CaLa<sub>2</sub>Te<sub>4</sub> (calcium lanthanum telluride) (I-42d, No. 122) | r2SCAN+rVV10 | square root of the per-axis mean-square displacement (MSD) of Ca at 298 K: 0.133 angstrom | square root of the per-axis mean-square displacement (MSD) of La at 298 K: 0.099 angstrom | square root of the per-axis mean-square displacement (MSD) of Te at 298 K: 0.100 angstrom
Cr2(PO4)I (P21/c) | r2SCAN+U | square root of the per-axis mean-square displacement (MSD) of Cr at 298 K: 0.089 angstrom | square root of the per-axis mean-square displacement (MSD) of P at 298 K: 0.067 angstrom | square root of the per-axis mean-square displacement (MSD) of O at 298 K: 0.091 angstrom | square root of the per-axis mean-square displacement (MSD) of I at 298 K: 0.114 angstrom
Cs<sub>2</sub>LiGaF<sub>6</sub> (cesium lithium gallium fluoride) (P-3m1, No. 164) | DFT (r2SCAN) | square root of the per-axis mean-square displacement (MSD) of Cs at 298 K: 0.150 angstrom | square root of the per-axis mean-square displacement (MSD) of Li at 298 K: 0.152 angstrom | square root of the per-axis mean-square displacement (MSD) of Ga at 298 K: 0.113 angstrom | square root of the per-axis mean-square displacement (MSD) of F at 298 K: 0.139 angstrom
K<sub>2</sub>NiO<sub>2</sub> (potassium nickel oxide) (I4/mmm, No. 139) | r2SCAN+U | square root of the per-axis mean-square displacement (MSD) of K at 298 K: 0.130 angstrom | square root of the per-axis mean-square displacement (MSD) of Ni at 298 K: 0.120 angstrom | square root of the per-axis mean-square displacement (MSD) of O at 298 K: 0.134 angstrom
LiMn<sub>3</sub>(HSeO<sub>3</sub>)<sub>6</sub>(SeO<sub>3</sub>)<sub>2</sub> (R-3, No. 148) | r2SCAN+U | square root of the per-axis mean-square displacement (MSD) of Li at 298 K: 0.143 angstrom | square root of the per-axis mean-square displacement (MSD) of Mn at 298 K: 0.092 angstrom | square root of the per-axis mean-square displacement (MSD) of H at 298 K: 0.164 angstrom | square root of the per-axis mean-square displacement (MSD) of Se at 298 K: 0.104 angstrom | square root of the per-axis mean-square displacement (MSD) of O at 298 K: 0.128 angstrom
BaSrMg2Si2 (P4mm) | DFT (r2SCAN) | square root of the per-axis mean-square displacement (MSD) of Ba at 298 K: 0.102 angstrom | square root of the per-axis mean-square displacement (MSD) of Sr at 298 K: 0.112 angstrom | square root of the per-axis mean-square displacement (MSD) of Mg at 298 K: 0.101 angstrom | square root of the per-axis mean-square displacement (MSD) of Si at 298 K: 0.096 angstrom
Ba<sub>4</sub>InIrO<sub>8</sub> (barium indium iridium oxide) (Cmmm, No. 65) | DFT (r2SCAN) | square root of the per-axis mean-square displacement (MSD) of Ba at 298 K: 0.084 angstrom | square root of the per-axis mean-square displacement (MSD) of In at 298 K: 0.064 angstrom | square root of the per-axis mean-square displacement (MSD) of Ir at 298 K: 0.058 angstrom | square root of the per-axis mean-square displacement (MSD) of O at 298 K: 0.101 angstrom
Sr<sub>4</sub>SeS<sub>3</sub> (P4/mmm, No. 123) | r2SCAN+rVV10 | square root of the per-axis mean-square displacement (MSD) of Sr at 298 K: 0.093 angstrom | square root of the per-axis mean-square displacement (MSD) of Se at 298 K: 0.090 angstrom | square root of the per-axis mean-square displacement (MSD) of S at 298 K: 0.094 angstrom